r2SCAN meta-GGA run on Zr5CuSb3 [P63/mcm, No. 193], (21-30)-oriented surface finished: work function Φ = 3.99 eV
r2SCAN meta-GGA run on LaRuSn [P4/nmm, No. 129], (0 0 1)-oriented surface finished: work function Φ = 2.43 eV
r2SCAN meta-GGA run on Ca2AcMg4Ge4 [Immm], (011) surface finished: work function Φ = 2.46 eV
GGA-PBE run on YNb2CN2 [P-3m1, No. 164], (01-12)-oriented surface finished: work function Φ = 2.65 eV
GGA-PBE run on B2 YCd, (1 1 1)-oriented surface finished: work function Φ = 3.30 eV
r²SCAN+rVV10 run on LaCuPb [P63/mmc, No. 194], (10-12)-oriented surface finished: work function Φ = 3.21 eV
r2SCAN meta-GGA run on LuNi2B2C [I4/mmm, No. 139], (1 1 2)-oriented surface, non-spin-polarized finished: work function Φ = 4.21 eV
r²SCAN+rVV10 run on YbPt [Pm-3m], (211) surface finished: work function Φ = 3.14 eV